Simulation summary

* CuO in P6<sub>3</sub>/mmc: DFT (LDA) theoretical energy band gap 0.00 eV